{"compound": "Sb2Se3", "space_group": "No. 62", "system": "sheet, 2L", "method": "PBE+D3(BJ)", "remark": "doubtful", "me* [m_0]": 0.19}